Relaxed structures from a DFT study of these cases:
- B on Si's site with added H near the interface of pseudomorphic Si0.75Ge0.25 on Si(001)
- B on Si's site near the interface of pseudomorphic Si0.75Ge0.25 on Si(001)

They can include metastable forms and reference structures, such as a clean host or a free molecule. Learned potentials proposed many of the starting structures, and made any amorphous part.

A periodic cell (BGe30HSi209), relaxed in r2SCAN:
241
Lattice="12.174 0 0 0 12.174 0 0 0 32.9198" pbc="T T T"
Si 7.917 0.59 0.695
Si 11.565 1.846 0.704
Si 3.04 3.023 0.718
Si 6.684 4.276 0.698
Ge 10.351 5.463 0.729
Si 1.832 6.678 0.718
Si 5.472 7.915 0.712
Ge 9.123 9.119 0.726
Ge 0.629 10.304 0.703
Si 4.27 11.558 0.722
Ge 0.013 0.02 2.103
Si 3.662 1.208 2.09
Ge 7.312 2.433 2.093
Si 10.978 3.621 2.126
Si 2.408 4.84 2.069
Si 6.108 6.098 2.063
Si 9.749 7.291 2.136
Si 1.235 8.474 2.118
Si 4.859 9.728 2.091
Si 8.477 10.967 2.093
Ge 4.251 5.484 3.442
Si 1.867 0.604 3.481
Si 5.473 1.786 3.472
Si 9.164 3.019 3.49
Si 0.619 4.257 3.483
Si 7.909 6.682 3.459
Si 11.584 7.885 3.483
Si 3.045 9.132 3.478
Si 6.675 10.338 3.46
Ge 10.304 11.562 3.509
Si 3.612 7.306 4.841
Si 7.3 8.504 4.793
Si 10.981 9.702 4.834
Si 2.478 10.974 4.84
Si 6.098 12.158 4.841
Si 9.718 1.237 4.91
Ge 1.237 2.42 4.906
Ge 4.869 3.619 4.883
Ge 8.515 4.845 4.888
Si 0.002 6.065 4.863
Si 7.88 0.634 6.237
Si 1.822 6.671 6.227
Ge 5.482 7.865 6.2
Ge 9.142 9.07 6.201
Ge 0.627 10.365 6.228
Si 4.277 11.617 6.215
Si 11.539 1.817 6.278
Si 3.077 3.004 6.329
Si 6.692 4.185 6.307
Si 10.377 5.45 6.257
Si 0.041 0.036 7.649
Si 10.918 3.63 7.644
Si 2.409 4.852 7.617
Si 6.089 6.035 7.616
Si 9.723 7.241 7.618
Si 1.214 8.492 7.584
Ge 4.899 9.771 7.589
Ge 8.558 10.967 7.606
Si 3.836 1.229 7.704
Si 7.156 2.336 7.704
B 5.559 1.611 8.777
Si 1.908 0.643 8.973
Si 9.057 2.999 8.981
Si 0.586 4.258 8.999
Si 4.235 5.491 8.959
Si 7.898 6.658 8.974
Ge 11.554 7.917 9
Ge 3.011 9.161 8.991
Si 6.717 10.372 8.99
Si 10.396 11.584 9.017
H 5.208 2.612 9.584
Ge 6.079 0.145 10.209
Si 1.249 2.445 10.341
Si 8.486 4.843 10.336
Si 9.728 1.217 10.362
Si 0.018 6.076 10.38
Ge 3.65 7.295 10.418
Ge 7.312 8.52 10.37
Si 10.953 9.767 10.404
Si 2.38 10.998 10.373
Si 4.794 3.854 10.527
Si 7.902 0.639 11.719
Ge 11.588 1.797 11.734
Ge 10.313 5.51 11.729
Ge 4.257 11.621 11.694
Si 2.994 3.056 11.793
Si 6.721 4.289 11.787
Si 1.797 6.683 11.789
Si 5.5 7.896 11.79
Si 9.133 9.17 11.77
Si 0.606 10.349 11.761
Si 3.619 1.232 13.139
Si 7.317 2.442 13.116
Si 9.694 7.345 13.131
Si 1.234 8.537 13.12
Ge 4.882 9.756 13.149
Si 8.501 10.996 13.116
Ge 10.954 3.66 13.165
Si 2.431 4.891 13.166
Si 6.089 6.097 13.172
Si 0.004 12.14 13.154
Si 1.825 0.578 14.506
Ge 5.472 1.839 14.522
Si 9.089 3.074 14.525
Si 0.631 4.266 14.528
Si 4.259 5.49 14.531
Si 7.91 6.718 14.531
Ge 11.548 7.954 14.503
Si 3.026 9.128 14.527
Si 6.728 10.371 14.536
Si 10.332 11.569 14.491
Ge 9.714 1.226 15.901
Ge 1.229 2.421 15.909
Si 4.869 3.688 15.918
Si 8.509 4.892 15.898
Ge 0.01 6.085 15.927
Si 3.656 7.317 15.895
Si 7.309 8.54 15.898
Si 10.931 9.785 15.905
Si 2.428 10.95 15.893
Si 6.082 12.16 15.915
Si 7.877 0.603 17.297
Si 11.554 1.832 17.303
Si 3.072 3.059 17.293
Si 6.696 4.281 17.273
Si 10.319 5.472 17.289
Si 1.86 6.715 17.296
Si 5.481 7.929 17.259
Si 9.126 9.141 17.272
Si 0.597 10.366 17.26
Si 4.248 11.562 17.264
Si 12.17 0.003 18.645
Si 3.658 1.218 18.637
Si 7.295 2.447 18.639
Si 6.085 6.105 18.634
Si 9.733 7.314 18.637
Si 1.215 8.541 18.633
Si 4.864 9.744 18.634
Si 8.511 10.956 18.647
Si 10.946 3.658 18.653
Si 2.442 4.879 18.651
Si 1.827 0.616 19.999
Si 5.477 1.831 20.006
Si 9.121 3.044 20.008
Si 0.607 4.27 20.002
Si 4.266 5.488 20.007
Si 7.909 6.707 20.001
Si 11.565 7.918 19.995
Si 3.039 9.141 20
Si 6.686 10.348 20.005
Si 10.342 11.565 20.003
Si 6.086 0.003 21.366
Si 9.734 1.218 21.366
Si 1.215 2.441 21.361
Si 4.869 3.658 21.367
Si 8.516 4.876 21.363
Si 12.172 6.095 21.363
Si 3.648 7.313 21.364
Si 7.298 8.526 21.369
Si 10.953 9.74 21.363
Si 2.435 10.965 21.365
Si 7.912 0.607 22.729
Si 11.563 1.829 22.723
Si 3.041 3.049 22.725
Si 6.695 4.263 22.728
Si 10.345 5.481 22.723
Si 1.824 6.701 22.726
Si 5.473 7.916 22.729
Si 9.128 9.132 22.727
Si 0.607 10.351 22.724
Si 4.26 11.57 22.727
Si 12.171 0.002 24.087
Si 3.65 1.222 24.088
Si 7.304 2.434 24.088
Si 10.954 3.654 24.086
Si 2.432 4.873 24.087
Si 6.084 6.088 24.089
Si 9.737 7.304 24.088
Si 1.215 8.526 24.088
Si 4.868 9.743 24.089
Si 8.521 10.956 24.092
Si 1.824 0.611 25.449
Si 5.477 1.825 25.449
Si 9.13 3.041 25.449
Si 0.606 4.262 25.449
Si 4.259 5.477 25.449
Si 7.912 6.693 25.45
Si 11.563 7.913 25.45
Si 3.042 9.132 25.449
Si 6.694 10.346 25.451
Si 10.348 11.566 25.452
Si 9.739 1.217 26.816
Si 1.216 2.436 26.812
Si 4.868 3.65 26.81
Si 8.519 4.865 26.812
Si 12.172 6.086 26.813
Si 3.651 7.304 26.808
Si 7.305 8.519 26.812
Si 10.956 9.738 26.813
Si 2.434 10.958 26.81
Si 6.084 12.172 26.812
Si 7.91 0.605 28.174
Si 11.567 1.826 28.177
Si 3.045 3.041 28.173
Si 6.693 4.254 28.174
Si 10.345 5.471 28.173
Si 1.827 6.695 28.172
Si 5.479 7.906 28.169
Si 9.13 9.129 28.175
Si 0.611 10.345 28.172
Si 4.258 11.563 28.175
Si 3.652 1.216 29.538
Si 7.299 2.428 29.539
Si 10.957 3.65 29.543
Si 2.437 4.868 29.533
Si 6.081 6.079 29.534
Si 9.735 7.297 29.532
Si 1.222 8.52 29.534
Si 4.872 9.731 29.528
Si 8.521 10.956 29.538
Si 0.004 12.17 29.535
Si 1.828 0.603 30.9
Si 5.475 1.821 30.907
Si 9.126 3.033 30.899
Si 0.617 4.259 30.899
Si 4.258 5.473 30.903
Si 7.906 6.689 30.892
Si 11.565 7.902 30.885
Si 3.054 9.119 30.896
Si 6.692 10.343 30.895
Si 10.352 11.565 30.895
Si 8.501 4.858 32.25
Si 7.278 8.508 32.249
Si 10.954 9.726 32.233
Si 2.472 10.954 32.249
Si 9.744 1.212 32.268
Si 1.22 2.431 32.263
Si 4.859 3.647 32.27
Si 0.021 6.091 32.255
Si 3.651 7.296 32.272
Si 6.087 12.164 32.266

A periodic cell (BGe30HSi209), relaxed in r2SCAN:
241
Lattice="12.174 0 0 0 12.174 0 0 0 32.9198" pbc="T T T"
Si 7.92 0.6 0.695
Si 11.573 1.855 0.701
Si 3.044 3.035 0.719
Si 6.686 4.29 0.697
Ge 10.356 5.476 0.727
Si 1.837 6.694 0.726
Si 5.473 7.928 0.716
Ge 9.126 9.141 0.719
Ge 0.637 10.312 0.699
Si 4.275 11.568 0.723
Ge 0.029 0.03 2.096
Si 3.666 1.219 2.09
Ge 7.316 2.445 2.089
Si 10.99 3.634 2.119
Si 2.414 4.853 2.072
Si 6.109 6.109 2.065
Si 9.763 7.317 2.122
Si 1.244 8.495 2.128
Si 4.861 9.743 2.098
Si 8.476 10.982 2.099
Si 7.919 6.725 3.435
Si 1.876 0.612 3.484
Si 5.477 1.801 3.47
Si 9.174 3.031 3.476
Si 0.625 4.269 3.486
Ge 4.252 5.5 3.452
Si 11.589 7.901 3.486
Si 3.052 9.157 3.494
Si 6.672 10.355 3.475
Ge 10.321 11.564 3.497
Ge 8.561 4.894 4.838
Si 7.298 8.518 4.804
Si 10.982 9.714 4.843
Si 6.073 0.004 4.853
Si 9.751 1.249 4.887
Ge 1.252 2.43 4.904
Ge 4.86 3.62 4.888
Si 0.017 6.083 4.863
Si 3.616 7.324 4.852
Si 2.491 11.001 4.867
Si 7.913 0.599 6.197
Si 6.709 4.303 6.228
Si 1.829 6.685 6.235
Ge 5.48 7.885 6.218
Ge 9.138 9.086 6.213
Ge 0.63 10.371 6.235
Si 11.556 1.825 6.278
Si 10.393 5.476 6.258
Si 4.272 11.664 6.275
Si 3.07 3.019 6.353
Si 7.507 2.508 7.473
Si 10.985 3.66 7.634
Si 2.439 4.878 7.628
Si 6.074 6.056 7.646
Si 9.723 7.255 7.627
Si 1.214 8.499 7.594
Ge 4.885 9.787 7.608
Ge 8.538 10.97 7.64
Si 0.018 0.031 7.654
Si 3.774 1.268 7.785
H 6.236 2.196 8.418
Si 1.853 0.625 9.005
Si 9.17 3.056 9.026
Si 0.629 4.263 9.012
Si 4.274 5.375 9.007
Si 7.896 6.677 8.981
Ge 11.556 7.916 9.008
Ge 3.015 9.124 9.011
Si 6.677 10.421 9.02
Si 10.385 11.582 9.029
B 5.218 1.781 9.169
Ge 6.014 0.176 10.284
Si 4.86 3.469 10.299
Si 9.713 1.204 10.379
Si 1.238 2.438 10.373
Si 8.459 4.861 10.362
Si 0.018 6.071 10.388
Ge 3.666 7.228 10.404
Ge 7.292 8.544 10.375
Si 10.944 9.761 10.415
Si 2.372 10.97 10.384
Si 7.881 0.64 11.742
Si 6.638 4.208 11.708
Ge 10.307 5.506 11.736
Ge 4.221 11.586 11.748
Ge 11.571 1.795 11.752
Si 3.042 3.039 11.751
Si 1.806 6.665 11.791
Si 5.49 7.869 11.79
Si 9.123 9.164 11.777
Si 0.597 10.336 11.773
Si 3.593 1.23 13.148
Si 7.312 2.453 13.119
Si 2.445 4.853 13.14
Si 6.079 6.034 13.123
Si 9.684 7.337 13.136
Si 1.231 8.517 13.122
Si 8.494 10.987 13.121
Ge 10.942 3.658 13.179
Ge 4.872 9.715 13.167
Si 12.17 12.131 13.162
Si 1.813 0.569 14.52
Ge 5.464 1.826 14.516
Si 9.079 3.07 14.535
Si 0.641 4.253 14.514
Si 4.257 5.473 14.516
Si 7.887 6.685 14.505
Ge 11.543 7.941 14.504
Si 3.013 9.108 14.541
Si 6.719 10.356 14.538
Si 10.324 11.559 14.498
Ge 9.707 1.218 15.904
Ge 1.218 2.415 15.915
Si 4.863 3.677 15.912
Si 8.501 4.886 15.901
Ge 0.011 6.068 15.92
Si 3.652 7.293 15.893
Si 7.3 8.514 15.883
Si 10.926 9.772 15.906
Si 2.419 10.938 15.898
Si 6.073 12.15 15.913
Si 7.868 0.592 17.296
Si 11.545 1.825 17.308
Si 3.067 3.052 17.292
Si 6.687 4.272 17.272
Si 10.317 5.463 17.285
Si 1.856 6.701 17.295
Si 5.475 7.916 17.255
Si 9.116 9.123 17.263
Si 0.59 10.355 17.264
Si 4.242 11.553 17.264
Si 3.653 1.211 18.636
Si 7.289 2.439 18.637
Si 6.08 6.096 18.634
Si 9.732 7.304 18.634
Si 1.211 8.53 18.632
Si 4.86 9.734 18.63
Si 8.505 10.942 18.64
Si 12.164 12.169 18.646
Si 10.938 3.652 18.654
Si 2.437 4.869 18.652
Si 1.822 0.61 19.999
Si 5.472 1.825 20.005
Si 9.114 3.038 20.008
Si 0.601 4.264 20.003
Si 4.262 5.482 20.008
Si 7.905 6.699 19.999
Si 11.561 7.911 19.994
Si 3.036 9.134 19.998
Si 6.682 10.34 20.002
Si 10.335 11.556 20
Si 9.73 1.211 21.364
Si 1.212 2.436 21.362
Si 4.866 3.653 21.366
Si 8.512 4.871 21.363
Si 12.169 6.09 21.363
Si 3.645 7.309 21.364
Si 7.296 8.52 21.367
Si 10.95 9.735 21.362
Si 2.432 10.96 21.363
Si 6.083 12.172 21.364
Si 7.908 0.604 22.728
Si 11.559 1.825 22.722
Si 3.037 3.046 22.725
Si 6.691 4.26 22.728
Si 10.342 5.478 22.723
Si 1.821 6.699 22.726
Si 5.471 7.913 22.728
Si 9.125 9.129 22.726
Si 0.604 10.349 22.722
Si 4.257 11.567 22.726
Si 12.17 0.001 24.086
Si 3.649 1.22 24.086
Si 7.303 2.433 24.088
Si 10.953 3.652 24.085
Si 2.43 4.872 24.087
Si 6.082 6.087 24.089
Si 9.736 7.303 24.087
Si 1.214 8.525 24.087
Si 4.867 9.741 24.088
Si 8.52 10.955 24.091
Si 1.823 0.612 25.448
Si 5.476 1.826 25.448
Si 9.129 3.042 25.449
Si 0.605 4.263 25.448
Si 4.257 5.479 25.449
Si 7.911 6.694 25.45
Si 11.562 7.914 25.449
Si 3.041 9.134 25.448
Si 6.694 10.347 25.451
Si 10.347 11.567 25.452
Si 6.085 0.001 26.811
Si 9.74 1.22 26.816
Si 1.217 2.439 26.811
Si 4.869 3.653 26.809
Si 8.519 4.867 26.812
Si 12.172 6.089 26.812
Si 3.651 7.307 26.808
Si 7.306 8.521 26.811
Si 10.957 9.741 26.812
Si 2.435 10.961 26.809
Si 7.91 0.61 28.173
Si 11.568 1.833 28.177
Si 3.046 3.047 28.172
Si 6.693 4.259 28.174
Si 10.345 5.476 28.173
Si 1.827 6.7 28.171
Si 5.48 7.91 28.168
Si 9.131 9.133 28.174
Si 0.612 10.351 28.171
Si 4.26 11.568 28.173
Si 0.008 0.004 29.532
Si 3.655 1.223 29.537
Si 7.302 2.434 29.539
Si 10.96 3.657 29.544
Si 2.44 4.876 29.532
Si 6.083 6.086 29.534
Si 9.737 7.303 29.532
Si 1.223 8.527 29.534
Si 4.875 9.737 29.527
Si 8.524 10.961 29.537
Si 1.832 0.612 30.898
Si 5.478 1.829 30.907
Si 9.129 3.042 30.9
Si 0.621 4.27 30.899
Si 4.259 5.482 30.905
Si 7.908 6.697 30.892
Si 11.567 7.911 30.886
Si 3.057 9.127 30.895
Si 6.694 10.351 30.894
Si 10.356 11.576 30.891
Si 8.505 4.868 32.249
Si 10.959 9.741 32.229
Si 2.479 10.964 32.246
Si 6.091 -0.001 32.265
Si 9.749 1.221 32.268
Si 1.227 2.441 32.261
Si 4.862 3.656 32.27
Si 0.028 6.104 32.257
Si 3.654 7.307 32.275
Si 7.279 8.518 32.251

A periodic cell (BGe30HSi209, charge -1, net moment 1 μB), relaxed in r2SCAN:
241
Lattice="12.174 0 0 0 12.174 0 0 0 32.9198" pbc="T T T"
Si 7.926 0.599 0.7
Si 11.572 1.858 0.718
Si 3.043 3.037 0.725
Si 6.688 4.288 0.706
Ge 10.355 5.474 0.742
Si 1.831 6.699 0.726
Si 5.477 7.934 0.719
Ge 9.123 9.135 0.737
Ge 0.629 10.323 0.721
Si 4.271 11.563 0.726
Ge 0.012 0.04 2.132
Si 3.664 1.213 2.089
Ge 7.327 2.442 2.096
Si 10.985 3.631 2.141
Si 2.407 4.86 2.07
Si 6.116 6.117 2.065
Si 9.748 7.306 2.146
Si 1.238 8.494 2.136
Si 4.862 9.743 2.108
Si 8.477 10.983 2.11
Ge 4.248 5.517 3.431
Si 1.882 0.623 3.503
Si 5.482 1.78 3.458
Si 9.172 3.033 3.506
Si 0.629 4.277 3.498
Si 7.912 6.694 3.473
Si 11.58 7.903 3.493
Si 3.049 9.156 3.502
Si 6.674 10.359 3.483
Ge 10.296 11.583 3.539
Ge 4.897 3.637 4.827
Si 7.298 8.515 4.806
Si 6.098 0.004 4.872
Si 9.708 1.261 4.946
Ge 1.261 2.446 4.926
Ge 8.517 4.856 4.904
Si -0.001 6.085 4.872
Si 3.615 7.324 4.86
Si 10.977 9.716 4.853
Si 2.492 11.001 4.875
Si 1.809 6.699 6.235
Ge 5.484 7.883 6.222
Ge 9.134 9.088 6.221
Ge 0.627 10.382 6.242
Si 7.856 0.685 6.294
Si 11.552 1.838 6.297
Si 6.684 4.194 6.31
Si 10.379 5.464 6.267
Si 4.28 11.663 6.272
Si 3.193 3.072 6.44
H 4.452 3.598 7.301
Si 6.05 6.032 7.623
Si 9.708 7.249 7.63
Si 1.21 8.511 7.6
Ge 4.897 9.789 7.611
Ge 8.539 10.987 7.625
Si 0.037 0.046 7.664
Si 10.903 3.64 7.659
Si 2.37 4.914 7.661
Si 3.87 1.251 7.818
Si 7.074 2.368 7.781
Si 1.899 0.635 8.992
B 5.473 1.836 8.996
Si 9.034 3.013 8.982
Si 0.563 4.254 9.02
Si 4.25 5.379 9.002
Si 7.875 6.655 8.975
Ge 11.547 7.917 9.008
Ge 3.022 9.128 9.013
Si 6.699 10.419 9.024
Si 10.387 11.593 9.026
Ge 6.06 0.214 10.238
Si 4.923 3.434 10.212
Si 9.714 1.227 10.367
Si 1.259 2.441 10.362
Si 8.466 4.842 10.352
Si 0.013 6.077 10.394
Ge 3.676 7.232 10.41
Ge 7.296 8.532 10.367
Si 10.949 9.77 10.41
Si 2.388 10.98 10.383
Si 7.902 0.633 11.739
Ge 11.584 1.796 11.732
Si 3.098 3.04 11.699
Si 6.637 4.215 11.687
Ge 10.302 5.508 11.731
Ge 4.262 11.608 11.712
Si 1.812 6.668 11.787
Si 5.496 7.877 11.793
Si 9.127 9.162 11.77
Si 0.608 10.339 11.765
Si 3.606 1.235 13.122
Si 7.318 2.457 13.099
Si 2.47 4.841 13.109
Si 6.083 6.033 13.115
Si 9.688 7.338 13.132
Si 1.236 8.519 13.117
Si 8.503 10.985 13.12
Ge 10.954 3.657 13.164
Ge 4.883 9.736 13.151
Si 0.002 12.135 13.152
Si 1.827 0.573 14.501
Ge 5.472 1.829 14.5
Si 9.085 3.072 14.519
Si 0.66 4.25 14.49
Si 4.262 5.475 14.506
Si 7.89 6.686 14.499
Ge 11.548 7.943 14.498
Si 3.025 9.116 14.527
Si 6.726 10.359 14.535
Si 10.335 11.558 14.492
Ge 9.713 1.221 15.892
Ge 1.228 2.416 15.901
Si 4.871 3.678 15.902
Si 8.511 4.886 15.892
Ge 0.025 6.064 15.903
Si 3.659 7.298 15.881
Si 7.305 8.515 15.878
Si 10.935 9.774 15.903
Si 2.428 10.943 15.886
Si 6.081 12.156 15.906
Si 5.48 7.917 17.249
Si 7.876 0.595 17.289
Si 11.554 1.828 17.296
Si 3.075 3.054 17.283
Si 6.695 4.273 17.263
Si 10.329 5.463 17.273
Si 1.864 6.704 17.285
Si 9.122 9.125 17.258
Si 0.6 10.359 17.257
Si 4.249 11.556 17.256
Si 12.171 -0.001 18.639
Si 3.659 1.214 18.63
Si 7.296 2.442 18.632
Si 10.947 3.653 18.646
Si 2.445 4.872 18.644
Si 6.086 6.096 18.627
Si 9.741 7.304 18.626
Si 1.219 8.532 18.625
Si 4.865 9.736 18.624
Si 8.511 10.945 18.635
Si 1.828 0.613 19.994
Si 5.478 1.827 20
Si 9.121 3.041 20.002
Si 0.608 4.266 19.997
Si 4.268 5.484 20.002
Si 7.913 6.7 19.992
Si 11.568 7.914 19.989
Si 3.042 9.136 19.994
Si 6.687 10.342 19.998
Si 10.341 11.559 19.994
Si 6.088 0 21.361
Si 9.735 1.213 21.36
Si 1.217 2.438 21.358
Si 4.871 3.654 21.363
Si 8.518 4.873 21.359
Si 0.001 6.092 21.359
Si 3.651 7.31 21.36
Si 7.302 8.521 21.362
Si 10.956 9.737 21.358
Si 2.437 10.962 21.359
Si 7.913 0.606 22.726
Si 11.564 1.827 22.719
Si 3.042 3.048 22.723
Si 6.697 4.262 22.726
Si 10.347 5.481 22.72
Si 1.826 6.7 22.723
Si 5.477 7.915 22.725
Si 9.13 9.131 22.723
Si 0.609 10.351 22.72
Si 4.262 11.569 22.724
Si 0 0.003 24.085
Si 3.652 1.222 24.086
Si 7.306 2.435 24.087
Si 10.957 3.654 24.084
Si 2.434 4.874 24.087
Si 6.087 6.089 24.088
Si 9.74 7.305 24.087
Si 1.218 8.526 24.086
Si 4.871 9.743 24.086
Si 8.524 10.957 24.09
Si 1.826 0.614 25.448
Si 5.479 1.828 25.449
Si 9.132 3.045 25.449
Si 0.608 4.264 25.449
Si 4.261 5.48 25.45
Si 11.566 7.916 25.449
Si 3.045 9.135 25.448
Si 7.915 6.697 25.451
Si 6.697 10.349 25.451
Si 10.35 11.569 25.452
Si 6.088 0.003 26.813
Si 9.743 1.222 26.816
Si 1.22 2.44 26.814
Si 4.872 3.654 26.812
Si 8.522 4.869 26.814
Si 0 6.09 26.814
Si 3.653 7.308 26.811
Si 7.308 8.524 26.813
Si 10.959 9.742 26.814
Si 2.438 10.962 26.811
Si 7.914 0.613 28.176
Si 11.57 1.833 28.18
Si 3.047 3.048 28.177
Si 6.696 4.261 28.178
Si 10.348 5.479 28.177
Si 1.829 6.7 28.175
Si 5.481 7.913 28.172
Si 9.133 9.136 28.177
Si 0.614 10.351 28.174
Si 4.261 11.57 28.177
Si 0.009 0.003 29.537
Si 3.656 1.224 29.543
Si 7.304 2.435 29.544
Si 10.961 3.658 29.548
Si 2.44 4.876 29.539
Si 6.084 6.087 29.54
Si 9.737 7.306 29.536
Si 1.223 8.527 29.538
Si 4.874 9.739 29.533
Si 8.526 10.964 29.541
Si 1.831 0.613 30.906
Si 5.479 1.83 30.913
Si 9.131 3.043 30.906
Si 0.62 4.27 30.907
Si 4.26 5.484 30.911
Si 7.909 6.699 30.899
Si 11.566 7.914 30.893
Si 3.054 9.129 30.901
Si 6.696 10.355 30.897
Si 10.358 11.574 30.899
Si 10.957 9.74 32.245
Si 6.092 0 32.272
Si 9.753 1.22 32.274
Si 1.225 2.441 32.27
Si 4.864 3.657 32.277
Si 8.506 4.869 32.258
Si 0.021 6.105 32.263
Si 3.655 7.309 32.281
Si 7.282 8.523 32.255
Si 2.471 10.962 32.256
